DFT results

Within DFT (PBEsol), Ti2Mo2N3 (space group C2/m, No. 12) is found to have an enthalpy of formation of -1.16 eV per atom.
Within hybrid DFT (HSE06), TiTaHfRu3 (space group P3m1, No. 156) is found to have a calculated band gap of 0.00 eV.
Within SCAN, MgPbZnSe3 (space group P3m1, No. 156) is found to have an enthalpy of formation of -0.81 eV per atom.
Within DFT (r2SCAN), Ba3Lu4O9 (space group R3, No. 146) is found to have an enthalpy of formation of -3.49 eV per atom.